1. HfTiSiGe [Pmma]: PBE lattice parameter a 7.636 Å, unit-cell parameter b 3.811 Å, unit cell dimension c 4.670 Å, ρ 7.992 g cm⁻³, average nearest-neighbour interatomic distance 2.699 Å
2. Mg3As2 [Pn-3m], +1.6% isotropic strain within the (001) plane: PBEsol lowest optical phonon frequency at Γ (imaginary shown as negative) -46.95 cm-1
3. CrAsCl [P3m1]: LDA (remark: not the ground state) computed band gap Eg 0.0 eV
4. hexagonal close-packed Ru, -2.4% isotropic strain within the (10-10) plane: PET-OMat-S (machine-learned potential) energy difference ΔE with respect to the unstrained lattice 32.86 meV atom⁻¹, average in-plane normal stress (+ tensile, − compressive) -16.90 GPa
5. Ba3BPO3 [P63/mmc], +2% biaxial strain in the (0001) plane, other dimensions held: PBEsol lowest optical phonon frequency at Γ (imaginary shown as negative) 42.83 cm-1, direction-averaged optical dielectric constant 5.237, mean long-wavelength refractive index 2.288
6. AuAg2Bi2 [Cmce], -1.2% biaxial strain in the (100) plane: r2SCAN lattice parameter a 10.98 Å, unit-cell parameter b 8.648 Å, unit cell dimension c 4.908 Å, ρ 11.84 g cm⁻³, average nearest-neighbour interatomic distance 2.917 Å, d_min(Ag–first shell) 2.834 Å
7. Si8C7Ge [Pm]: PBE+D3 density of electronic states g(E) within roughly 0.4 eV on either side of the Fermi level 0.081 states/eV per atom
8. Ti3VO8 [Cm], +1% biaxial strain in the (001) plane: HSE06 total magnetic moment per atom 0.1 μB/atom